Computed values

According to r2SCAN meta-GGA, Pb$_{3}$Sb$_{4}$O$_{9}$ (R3c) has a total magnetic moment per atom of 0.00 μB per atom.
According to r2SCAN meta-GGA, CaHfV$_{2}$O$_{8}$ (I-4) has a total magnetic moment per atom of 0.00 μB per atom.
At the r2SCAN+rVV10 level, TlIn$_{3}$P$_{4}$ (P-43m) shows a total magnetic moment per atom of 0.00 μB per atom.
At the r2SCAN meta-GGA level, DyTaN2 (Pnma) (remark: 4f moments left out) shows a total magnetic moment per atom of 0.00 μB per atom.
According to r2SCAN meta-GGA, Zr$_{6}$CBr$_{12}$ (R-3) has a total magnetic moment per atom of 0.00 μB per atom.
According to r2SCAN+U, LaLuV2O6 (P21) has a total magnetic moment per atom of 0.00 μB per atom.
At the r2SCAN meta-GGA level, BaLa$_{2}$ZnTeS$_{4}$ (I4/mcm) shows a total magnetic moment per atom of 0.00 μB per atom.
According to HSE06 hybrid DFT, Na$_{5}$VS$_{4}$ (Pbca) (remark: the magnetic order is undecided) has a total magnetic moment per atom of 0.20 μB per atom.
At the r2SCAN+rVV10 level, Na$_{3}$LiCd$_{2}$Ge$_{2}$Se$_{8}$ (P-4) shows a total magnetic moment per atom of 0.00 μB per atom.
At the r2SCANh level, ZnMo$_{3}$Te$_{4}$ (P-1) shows a total magnetic moment per atom of 0.00 μB per atom.
At the r2SCAN+U level, Ag$_{2}$BiNi$_{3}$O$_{8}$ (P4$_{3}$32) shows a total magnetic moment per atom of 0.21 μB per atom.
According to r2SCAN+rVV10, PbSnSb$_{2}$Te$_{2}$ (P3m1) has a total magnetic moment per atom of 0.00 μB per atom.
At the r2SCAN meta-GGA level, Si3N4 (P3) shows a total magnetic moment per atom of 0.00 μB per atom.
At the r2SCAN+U level, cesium dimolybdate (Cc) shows a total magnetic moment per atom of 0.00 μB per atom.
At the B3LYP level, PbSc2O4 (Pnma) shows a total magnetic moment per atom of 0.00 μB per atom.
According to r2SCAN meta-GGA, fluorite CdF2 (Fm-3m) has a total magnetic moment per atom of 0.00 μB per atom.
According to r2SCAN meta-GGA, Ca$_{3}$N (R-3c) has a total magnetic moment per atom of 0.00 μB per atom.
At the r2SCAN meta-GGA level, Sc$_{3}$Te$_{2}$S$_{2}$ (C2/m) shows a total magnetic moment per atom of 0.00 μB per atom.
According to r2SCAN meta-GGA, tungsten trioxide (P2$_{1}$) has a total magnetic moment per atom of 0.00 μB per atom.
At the rev-vdW-DF2 level, InGeSe$_{3}$ (P-31m) shows a total magnetic moment per atom of 0.00 μB per atom.
At the r2SCAN+rVV10 level, BaAg$_{2}$SnTe$_{4}$ (I222) shows a total magnetic moment per atom of 0.00 μB per atom.
According to HSEsol, CuPt-ordered In$_{0.5}$Ga$_{0.5}$Sb has a total magnetic moment per atom of 0.00 μB per atom.
According to r2SCAN+rVV10, CaPb$_{4}$Te$_{5}$ (C2/m) has a total magnetic moment per atom of 0.00 μB per atom.
At the r2SCAN+rVV10 level, RuInGa2 (Pmn21) shows a total magnetic moment per atom of 0.00 μB per atom.
At the r2SCAN meta-GGA level, HoNiZnSi2 (I-4m2) (remark: 4f moments left out) shows a total magnetic moment per atom of 0.00 μB per atom.
At the r2SCAN+U level, Nb3V2O6 (P63/mcm) shows a total magnetic moment per atom of 0.00 μB per atom.
At the r2SCAN meta-GGA level, Ti5ZnB8 (#187) shows a total magnetic moment per atom of 0.00 μB per atom.
According to r2SCAN+U, K$_{2}$Hg$_{3}$NiO$_{6}$ (R-3) has a total magnetic moment per atom of 0.00 μB per atom.
According to r2SCAN meta-GGA, GeTeO5 (C2/c) has a total magnetic moment per atom of 0.00 μB per atom.
According to r2SCAN+U, NiHfSi2O7 (C2) has a total magnetic moment per atom of 0.00 μB per atom.
At the r2SCAN meta-GGA level, LiTa$_{2}$AsTe$_{2}$ (P6$_{3}$/mmc) shows a total magnetic moment per atom of 0.00 μB per atom.
According to r2SCAN meta-GGA, Eu$_{2}$BN$_{2}$Br (R-3m) (remark: the magnetic order is undecided) has a total magnetic moment per atom of 2.33 μB per atom.